initially clean Si(100)-p(2×2) (asymmetric dimers) with 0.8 HBr/nm² added, recoil ejection of SiBr from the surface, T = 0 K, supercell area 1.18 nm², outward normal recoil of the whole SiBr species, with its Si atom 2.09 Å deeper than the topmost atom and 3 Si–Si bonds to the surface
functional: r2SCAN meta-GGA
mean length of its Si-Si bonds to the surface (before the kick): 2.38 Å
Si-Br bond length within the group (before the kick): 2.25 Å
total Bader charge of the group (before the kick): -0.18 e